Calculated properties

Formula & System & Method & Remark & Adsorbate-induced vacuum level shift relative to the adsorbate-free surface [eV] \\
\hline
pristine (101̄0)-oriented slab of wurtzite-phase ZnO & reacted SiMe3Cl (split into C3H9Si (on O) and Cl (on Zn)), coverage 0.75 per nm² & r2SCAN on r2SCAN+rVV10 geometries & other products may be lower & -0.22 \\
Si(100)-(2×1), with one OH and one H on each dimer, and every OH on the same side of the row & intact adsorbed imidazole, coverage 0.85 per nm² & r2SCAN on r2SCAN+rVV10 geometries & the surface is metastable, as it has a lower form & -0.43 \\
hydroxylated monoclinic HfO2(001), with 7.6 bridging OH per nm² & reacted hexafluorobutadiene (turned into C4HF6 (with H from the slab, on Hf and O)), coverage 0.95 per nm² & r2SCAN on r2SCAN+rVV10 geometries & other products may be lower & 0.00 \\
bare Si0.5Ge0.5(100), with buckled dimers (p(2×2)) & reacted Si2H6 (split into SiH3 (on Si) and SiH3 (on Ge)), coverage 0.82 per nm² & r2SCAN on r2SCAN+rVV10 geometries & one random arrangement of the alloy; other products may be lower & -0.11 \\
bixbyite (Ia-3) In₂O₃ with a hydroxylated (111) face carrying bridging OH at an areal density of 3.4 nm⁻² & adsorbed product of the step O-H* + SiH2(NEt2)2 → O-SiH2(NEt2)* + HNEt2, coverage 0.56 per nm² & r2SCAN on r2SCAN+rVV10 geometries & the product may have lower forms & 0.06 \\
Ge(100)(2×1) with 0.5 ML SH and 0.5 ML H paired on each dimer, with SH confined to one side of the row & adsorbed product of the step S-H* + AlMe3 → S-AlMe2* + CH4, coverage 0.78 per nm² & r2SCAN on r2SCAN+rVV10 geometries & the product may have lower forms & -0.01 \\
hydroxylated monoclinic ZrO2(-111), with 4.5 bridging OH per nm² & intact adsorbed BuPO3H2, coverage 0.75 per nm² & r2SCAN on r2SCAN+rVV10 geometries & at best metastable, as a reacted form is lower & -0.18 \\
hydroxylated (111) surface of MgO with a bridging OH coverage of 13.1 nm⁻² & intact adsorbed InMe3, coverage 1.09 per nm² & r2SCAN on r2SCAN+rVV10 geometries & - & 1.53 \\
α-cristobalite SiO2(101) with 4.9 single silanols per nm² & adsorbed product of the step O-Sb(OEt)2* + Te(SiMe3)2 → O-Sb(OEt)(Te(SiMe3))* + SiMe3(OEt) (earlier: Sb(OEt)3 binds at O-H and loses OEt as EtOH), coverage 0.61 per nm² & r2SCAN on r2SCAN+rVV10 geometries & the product may have lower forms & -0.49 \\
(3NH₂ + NH₃)/GaN(0001) with one adsorbate on each top-layer Ga & reacted hexafluoroacetylacetone (enol) (split into C5HF6O2 (with no bond to the surface) and H (on N)), coverage 0.95 per nm² & r2SCAN on r2SCAN+rVV10 geometries & the slab has an unscreened polarization field; other products may be lower & 1.38 \\
clean anatase TiO₂(101) surface & intact adsorbed SiH3(NiPr2), coverage 0.86 per nm² & r2SCAN on r2SCAN+rVV10 geometries & - & -0.65 \\
bare GaAs(110) & intact adsorbed PH3, coverage 0.74 per nm² & r2SCAN on r2SCAN+rVV10 geometries & - & -0.55 \\
adsorbate-free 4H-SiC(112̄0) surface & reacted ZnEt2 (split into C2H5Zn (on C and Si) and C2H5 (on Si)), coverage 0.93 per nm² & r2SCAN on r2SCAN+rVV10 geometries & other products may be lower & -1.00 \\
hydroxyl-terminated α-Al₂O₃(0001) at a bridging OH coverage of 15.3 nm⁻² & intact adsorbed SnCl2, coverage 0.73 per nm² & r2SCAN on r2SCAN+rVV10 geometries & - & 1.25 \\
β-Si3N4(0001) with 6.0 NH2 and 6.0 NH per nm² & adsorbed product of the step N-BCl2* + N2H4 → N-BCl(NHNH2)* + HCl (earlier: BCl3 binds at N-H and loses Cl as HCl), coverage 0.67 per nm² & r2SCAN on r2SCAN+rVV10 geometries & the product may have lower forms & 0.63 \\